We ran DFT (PBEsol) on Au$_2$SiSe$_3$ in Cc and found that its mean bond length between the Au site and its 4 nearest neighbours is 2.657 Å.
When AuSn$_2$Sb$_3$ in Cc is calculated with r2SCAN meta-GGA, the mean bond length between the Au site and its 4 nearest neighbours is 2.676 Å.
When Au$_2$ZnSiSe$_2$Te$_2$ in C2 is calculated with DFT (PBEsol), the mean bond length between the Au site and its 4 nearest neighbours is 2.711 Å.
We ran HSE06 hybrid DFT on ScAuV$_2$O$_7$ in C2 (remark: doubtful: two programs disagree under PBEsol) and found that its mean bond length between the Au site and its 4 nearest neighbours is 2.412 Å.